Calculated properties

Compound & Symmetry & Case & Theory & Remark & Result \\
\hline
Ta & Im-3m & randomly placed Ir atoms on Ta sites, 12.0 per 100 lattice sites & LDA on PBEsol geometries & - & density of states at the Fermi level 0.85 states/(eV atom) \\
MoO$_{2}$Br$_{2}$(a) → MoOBr$_{2}$(a) + O(a) on Si-terminated t-MoSi$_{2}$(112) predosed to a coverage of 19.4 Mo atoms/nm² & - & 1.24 nm² cell & harmonic transition-state theory on rev-vdW-DF2 & this method missed its lab check on clean surfaces' barriers; the surface itself rearranges; an adsorbed state may be short-lived; it may split as it lands; the barrier may be far too high, as the path may not begin at the reactant's lowest pose; may be too fast, as any rise to the separated fragments isn't counted & log10 of the forward rate constant in s⁻¹ (200 °C) 1.5; log10 of the forward rate constant in s⁻¹ (300 °C) 3.5; log10 of the forward rate constant in s⁻¹ (400 °C) 4.9 \\
CH$_{3}$CH$_{2}$OH* → CH$_{3}$CHOH* + H* on Ru(0001) precovered with 2.0 CH$_{2}$CHCHCH$_{2}$/nm² & - & 1.02 nm² cell & optB88-vdW//rev-vdW-DF2 & the same calculation in rev-vdW-DF2 missed its lab check on clean surfaces' barriers & activation barrier from the adsorbed reactant 0.84 eV; reverse activation barrier from the separately adsorbed products 0.94 eV \\
zinc-blende ZnS & F-43m & sulfur-site nitrogen, net spin 1 μB at charge 0 and 0 μB at charge -1 & r2SCAN & one charge would lose its carrier to a band; such values missed their lab check & relaxation energy (charge -1, from the geometry of charge 0) 1.55 eV \\
interstitial H near the SiO$_{2}$/Si$_{0.75}$Ge$_{0.25}$(001) interface, with the Si$_{0.75}$Ge$_{0.25}$ strained to Si & - & 0.9 Å into the amorphous SiO2 from interface 2, bonded to 1 O at charge +1, bonded to 1 Si at charge -1 & TASK & one site in one model; its rebonding leaves an atom further out short of a bond; a lower state of another sort isn't counted; the same calculation in HSE06 missed its lab check & effective correlation energy U (charge 0) 0.40 eV \\
adsorbate-free β-Ga$_{2}$O$_{3}$(010) & - & Al atom (in C4H10Al; bonded to 2 C, and to 2 O of the surface) of reacted AlEt3 (split into C4H10Al (on Ga and O) and C2H5 (on Ga)), coverage 0.73 per nm² & r2SCAN+rVV10 & the surface is metastable, as it has a lower form; other products may be lower & shortest bond length Al-C 1.96 Å; longest bond length Al-C 2.15 Å; shortest bond length Al-O (to the surface) 1.76 Å; longest bond length Al-O (to the surface) 1.82 Å; height above the adsorbate-free surface's top heavy atom 1.2 Å \\
missing Al atom with 2 H atoms added, near the boundary of amorphous Al$_{2}$O$_{3}$ on amorphous InGaZnO$_{4}$ & - & 1.8 Å into the amorphous Al2O3 from interface 1 & HSE06 & one site in one model & net spin moment (charge state +1) 0.00 μB \\
Si–Si oxidation by HO$_{2}$⁻(aq) in silicon modeled as the SiH$_{2}$(SiH$_{3}$)-SiH$_{3}$ cluster & - & 4 further explicit waters, etchant at 1 mol/L, multistep oxidation & DLPNO-CCSD(T)/CBS//B3LYP-D4 plus ωB97M-V/SMD solvation & this method missed its lab check; the change with temperature is unreliable & log10 of the Eyring rate per bond in s⁻¹ (80 °C, 1 mol/L of etchant) 5.2 \\
{Ir(acac)(CO), PH$_{3}$} reactant complex of the gas-phase oxidative addition giving IrH(acac)(PH$_{2}$)(CO) & - & singlet; acac: acetylacetonate & PBE0-D3(BJ)//ωB97X-D3(BJ) & not checked against measurements & enthalpy at 298 K relative to the separated reactants -255.7 kJ/mol \\
amorphous HfO$_{2}$ surface model (OH coverage = 6.7 nm⁻²) & - & band of the bend of OH bonded to two Hf (the 3rd highest in wavenumber of 3 such; one mode per cell) at the reacting site before the step O-H* + SiMe3(NMe2) → O-SiMe3* + HNMe2, 1.2 nm² cell & PBEsol & not checked against measurements; one small patch, and a learned potential made the glass & infrared intensity (per cell, field normal to the surface) 14 km/mol \\
bixbyite Y$_{2}$O$_{3}$ & - & complex of oxygen-site nitrogen and an oxygen-site vacancy, charge +2, spin 1/2, about C1 symmetry, nucleus: Y with 5 O at 2.22 to 2.34 Å and 1 N at 2.39 Å, 2.39 Å from the atom with the most spin & DD-PBE0 on HSE06 geometries & the isotropic part lacks core polarization & isotropic ⁸⁹Y hyperfine coupling a 4.88 MHz; axial ⁸⁹Y hyperfine coupling b (A∥ = a + 2b) -0.66 MHz \\
the third intermediate in the aqueous cleavage of the Si-N bond of SiF3-N(SiH3)2 (a cluster model of silicon nitride) by water & - & 2 further explicit waters, in pure water, associative path; at this point: adduct & ωB97M-V/SMD//B3LYP-D4 & - & Si-N Wiberg bond order (bond to the leaving group) 0.73; intrinsic atomic orbital charge on the central Si 1.96 e; intrinsic atomic orbital charge on the leaving N -1.33 e; Si-O Wiberg bond order (new bond) 0.65 \\